According to r2SCAN+SOC, Sr on the Ca site (Sr<sub>Ca</sub>) in CaAuIn<sub>2</sub> [#63] (substituted fraction x = 1/8) (remark: doubtful: it includes the strain energy of another functional's geometry) has a ΔE<sub>sub</sub> of 0.1 eV.
According to OFR2, K substituting for Ba (12-fold site) in Ba8Sr6Ir [R-3] (1 in 16) (remark: doubtful: it includes the strain energy of another functional's geometry) has a ΔE<sub>sub</sub> of 0.2 eV.
At the DFT-PBEsol level, Zr on the vanadium site (Zr<sub>V</sub>) in VW [#221] (substituted fraction x = 1/16) shows a ΔE<sub>sub</sub> of 1.4 eV.
At the optB88-vdW level, Ru substituting for Bi (next to 3 S) in Bi3Te2S [P-3m1] (1 in 18) (remark: doubtful: it includes the strain energy of another functional's geometry) shows a ΔE<sub>sub</sub> of 1.2 eV.
At the DFT-PBEsol level, Pd on the Hf site (Pd<sub>Hf</sub>) in HfSiO<sub>4</sub> [#141] (substituted fraction x = 1/8) shows a ΔE<sub>sub</sub> of 12.5 eV.
At the r2SCAN+D3(BJ) level, Sn on the Se site (Sn<sub>Se</sub>) (site 2 of 3) in wurtz-stannite Cu<sub>2</sub>CdSiSe<sub>4</sub> (substituted fraction x = 1/16) (remark: doubtful: it includes the strain energy of another functional's geometry) shows a ΔE<sub>sub</sub> of 2.5 eV.
At the DFT-HSE06 level, Rh substituting for Si in orthorhombic BeSiN2 [Pna21] (1 in 8) shows a ΔE<sub>sub</sub> of 7.3 eV.
At the r2SCAN+rVV10 level, Si on the As site (Si<sub>As</sub>) (site 1 of 3) in Pb<sub>2</sub>As<sub>3</sub>O<sub>6</sub>Br [#11] (substituted fraction x = 1/12) shows a ΔE<sub>sub</sub> of -1.3 eV.
At the DFT-HSE06 level, N on the O site (N<sub>O</sub>) in Ca<sub>6</sub>Al<sub>2</sub>O [#12] (substituted fraction x = 1/4) shows a ΔE<sub>sub</sub> of 3.4 eV.
According to DFT-HSE06, O substituting for C (site 2 of 4) in NbTi5C6 [P2/m] (1 in 24) has a ΔE<sub>sub</sub> of -3.8 eV.
According to GAM, Cr substituting for Ta in theta-TaN [P-6m2] (1 in 18) has a ΔE<sub>sub</sub> of 1.9 eV.
According to DFT-PBEsol, Cd on the Zn site (Cd<sub>Zn</sub>) (4-fold site) in Ca<sub>2</sub>Zn<sub>3</sub>GaGe<sub>4</sub> [#21] (substituted fraction x = 1/9) (remark: doubtful: it relaxed to a cell whose proportions differ from the given one's by over 8%) has a ΔE<sub>sub</sub> of 0.3 eV.